First-principles data

gas-phase dissociative ionization e⁻ + SiBr(OMe)3 → Si(OMe)3 + Br⁺ + 2 e⁻ / PBE0-D3(BJ)//ωB97X-D3(BJ) (remark: not checked against measurements) / thermochemical threshold energy at 0 K 16.09 eV
ion-pair production in the gas phase (e + V(O)H → VH⁺ + O⁻ + e) / CCSD(T)//ωB97X-D3(BJ) (remark: not checked against measurements; some of this molecule's thresholds have a large triples correction) / thermochemical threshold energy at 0 K 12.22 eV
the gas-phase dissociative ionization e⁻ + In(NMe2)3 → In(NMe2)2 + NMe2⁺ + 2 e⁻ / PBE0-D3(BJ)//ωB97X-D3(BJ) (remark: not checked against measurements; a ground state's spin is unsure; the ion is taken intact, though it has a lower isomer) / thermochemical threshold energy at 0 K 10.82 eV
the gas-phase ion-pair formation e⁻ + Ir(C5Me5)(C2H4) → Ir(C5Me5)⁻ + C2H4⁺ + e⁻ / r²SCAN-D4//ωB97X-D3(BJ) (remark: not checked against measurements) / thermochemical threshold energy at 0 K 12.25 eV